First-principles data

compound & space group & theory & result \\
\hline
BaVNiP2 & I-4m2 & optB88-vdW & density of states within about 0.2 eV of the Fermi level 0.430 states/eV per atom; spin polarisation near the Fermi level 51.84 %; largest spin moment on one atom 0.959 μB \\
MgSb2F8 & C2/m & vdW-DF2 & mean electron mass 1.21 m_e \\